Simulation summary

Within r²SCAN, ZnMg₃SeTeS₂ (Pmm2, no. 25) is found to have a mean distance from S to its 4 nearest neighbours of 2.459 Å.
Within r²SCAN, MgZn<sub>5</sub>S<sub>2</sub>Se<sub>4</sub> (Cm) is found to have a mean distance from S to its 4 nearest neighbours of 2.393 Å.
Li<sub>3</sub>SbSeS<sub>3</sub> (Cm) was studied in HSE, where its mean distance from S to its 4 nearest neighbours equals 2.423 Å and its mean distance from Se to its 4 nearest neighbours equals 2.542 Å.
Within r²SCAN, Mg<sub>2</sub>CdZnS<sub>4</sub> (Cm) is found to have a mean distance from S to its 4 nearest neighbours of 2.448 Å.
Mg<sub>2</sub>Zn<sub>2</sub>Se<sub>3</sub>S (Pc) was studied in r²SCAN, where its mean distance from S to its 4 nearest neighbours equals 2.400 Å and its mean distance from Se to its 4 nearest neighbours equals 2.516 Å.
Ca2ThTeS3 (Amm2) was studied in r²SCAN, where its mean distance from S to its 4 nearest neighbours equals 2.860 Å.
Within r²SCAN, CuHg<sub>2</sub>GaTeS<sub>3</sub> (P1) is found to have a mean distance from S to its 4 nearest neighbours of 2.459 Å.
AgHg2GaSe2S2 (Fmm2) was studied in r²SCAN, where its mean distance from S to its 4 nearest neighbours equals 2.506 Å.
Cd<sub>2</sub>HgSe<sub>2</sub>S (Cm) was studied in r²SCAN, where its mean distance from S to its 4 nearest neighbours equals 2.567 Å.
Cd<sub>3</sub>Sc<sub>3</sub>As<sub>3</sub>Se<sub>2</sub>S (Cm) was studied in r²SCAN, where its mean distance from S to its 4 nearest neighbours equals 2.580 Å and its mean distance from Se to its 4 nearest neighbours equals 2.682 Å.
Within r²SCAN, Cu<sub>2</sub>CdSnSe<sub>2</sub>S<sub>2</sub> (Fmm2) is found to have a mean distance from S to its 4 nearest neighbours of 2.406 Å.
Cd<sub>2</sub>Hg<sub>4</sub>SeS<sub>5</sub> (Cm) was studied in r²SCAN, where its mean distance from S to its 4 nearest neighbours equals 2.563 Å and its mean distance from Se to its 4 nearest neighbours equals 2.658 Å.
Within HSE, Cd5ZnS4Se2 (Cm) is found to have a mean distance from S to its 4 nearest neighbours of 2.520 Å.
HgZnSeS (Cc) was studied in HSE, where its mean distance from S to its 4 nearest neighbours equals 2.464 Å and its mean distance from Se to its 4 nearest neighbours equals 2.565 Å.
Ag<sub>2</sub>Ga<sub>2</sub>Te<sub>3</sub>S (C2) was studied in HSE, where its mean distance from S to its 4 nearest neighbours equals 2.455 Å and its mean distance from Te to its 4 nearest neighbours equals 2.719 Å.
Within r²SCAN, LiHg2TlSe3S (Cm) is found to have a mean distance from S to its 4 nearest neighbours of 2.535 Å and a mean distance from Se to its 4 nearest neighbours of 2.644 Å.